With SevenNet-0 (machine-learned potential), we obtain for AgCl6I [Fm-3m, no. 225] (remark: without LO-TO splitting) a top optical phonon of 261 cm-1.
Calculations on Hg5S4Se [I4/mmm, no. 139] with DFT-PBEsol (remark: without LO-TO splitting) yield a top optical phonon of 241 cm-1.
Calculations on C2V2W [R-3m, no. 166] with DFT-r2SCAN (remark: without LO-TO splitting) yield a top optical phonon of 628 cm-1.
With DFT-PBEsol, we obtain for GaAl3N3As [Pm] (+1.6% uniaxial strain along [100]) (remark: without LO-TO splitting) a top optical phonon of 696 cm-1.
Calculations on AsBr3Sr3 [Pm-3m, no. 221] (lattice parameters set to Sr3SbBr3 values) with DFT-PBEsol (remark: without LO-TO splitting) yield a top optical phonon of 126 cm-1.
Calculations on Hg3SeTe3Zn [Cm, no. 8] with MACE-MPA-0 (machine-learned potential) (remark: without LO-TO splitting) yield a top optical phonon of 164 cm-1.
With DFT-r2SCAN, we obtain for Hf2S [P63/mmc, no. 194] (ε_biax = +1.2% in the (10-10) plane) (remark: without LO-TO splitting) a top optical phonon of 304 cm-1.
With DFT-r2SCAN, we obtain for Zr5TiSn2 [I4/mmm] (+3% shear strain between [001] and [110]) (remark: without LO-TO splitting) a top optical phonon of 207 cm-1.
With DFT-r2SCAN, we obtain for Au2Cu2SnSb [I4mm] (remark: without LO-TO splitting) a top optical phonon of 173 cm-1.
With DFT-HSE06, we obtain for MnGaGe [P4/nmm] (-2.4% uniaxial strain along [100], other dimensions held) (remark: doubtful; without LO-TO splitting) a top optical phonon of 249 cm-1.
With DFT-HSE06, we obtain for cubic Laves phase Co2Nb (ε_biax = +3% in the (001) plane) (remark: without LO-TO splitting) a top optical phonon of 368 cm-1.
Calculations on MgSeO4 [I-4] with DFT-PBEsol (remark: without LO-TO splitting) yield a top optical phonon of 885 cm-1.
With DFT-r2SCAN, we obtain for CuAgZnSiS4 [I-4] (remark: without LO-TO splitting) a top optical phonon of 496 cm-1.
With PET-OMat-S (machine-learned potential), we obtain for As2BaCu4 [R-3m, no. 166] (remark: without LO-TO splitting) a top optical phonon of 197 cm-1.
With PET-MAD-S 1.6 (machine-learned potential), we obtain for Cd2F6Zn [P-3m1, no. 164] (remark: without LO-TO splitting) a top optical phonon of 513 cm-1.
With DFT-PBEsol, we obtain for FeGe3Se2Te2 [Cm, no. 8] (remark: not the ground state; without LO-TO splitting) a top optical phonon of 169 cm-1.
With DFT-r2SCAN, we obtain for InScSe2 [P63/mmc, no. 194] (ε_biax = -2% in the (0001) plane) (remark: without LO-TO splitting) a top optical phonon of 308 cm-1.
Calculations on InRu2Y3 [P4/mmm, no. 123] (ε_biax = +1% in the (110) plane) with SevenNet-l3i5 (machine-learned potential) (remark: without LO-TO splitting) yield a top optical phonon of 181 cm-1.
Calculations on Z-phase CrNTa [P4/nmm, no. 129] (ε_biax = +1.5% in the (001) plane) with MACE-MPA-0 (machine-learned potential) (remark: without LO-TO splitting) yield a top optical phonon of 405 cm-1.
Calculations on AlAsO4 [I41md, no. 109] with DFT-PBEsol (remark: without LO-TO splitting) yield a top optical phonon of 834 cm-1.
With MACE-MPA-0 (machine-learned potential), we obtain for Au2PdSn [I-4m2, no. 119] (remark: without LO-TO splitting) a top optical phonon of 125 cm-1.
Calculations on Al2ZnZr [P4/mmm, no. 123] (lattice parameters set to ZrAuAl2 values) with PET-OMAD-S (machine-learned potential) (remark: without LO-TO splitting) yield a top optical phonon of 303 cm-1.
Calculations on GeTa5 [Cmmm, no. 65] with DFT-PBEsol (remark: without LO-TO splitting) yield a top optical phonon of 200 cm-1.
With DFT-PBEsol, we obtain for stannite CoCu2S4Si (remark: not the ground state; without LO-TO splitting) a top optical phonon of 464 cm-1.
Calculations on Ba2Mg3In [R-3m] (on the lattice of Ba2Mg3Al) with SevenNet-0 (machine-learned potential) (remark: without LO-TO splitting) yield a top optical phonon of 159 cm-1.
Calculations on In2B4As3Bi3 [P3m1] with PET-OMAD-S (machine-learned potential) (remark: without LO-TO splitting) yield a top optical phonon of 619 cm-1.
With DFT-PBEsol, we obtain for GeMnZn [P4/nmm, no. 129] (remark: not the ground state; without LO-TO splitting) a top optical phonon of 285 cm-1.
With PET-OMAD-S (machine-learned potential), we obtain for Al2AsGa2N3 [Cmm2, no. 35] (remark: without LO-TO splitting) a top optical phonon of 590 cm-1.
With DFT-PBEsol, we obtain for NaN3 [I4/mcm] (remark: without LO-TO splitting) a top optical phonon of 2115 cm-1.
With DFT-r2SCAN, we obtain for Cu2MgSeSiTe3 [Cm, no. 8] (remark: without LO-TO splitting) a top optical phonon of 368 cm-1.
Calculations on BrI3Mg2 [Pm, no. 6] (ε_[010] = +1.5%, uniaxial) with HSE06+D3 (remark: without LO-TO splitting) yield a top optical phonon of 272 cm-1.
Calculations on Cl2Pb [P21/m, no. 11] with DFT-r2SCAN (remark: without LO-TO splitting) yield a top optical phonon of 193 cm-1.